Calculated properties

Q: What does HISS give for Nb₅Al in Cmmm, no. 65 (at 7.5 GPa)?
A: The theoretical energy band gap is 0.00 eV.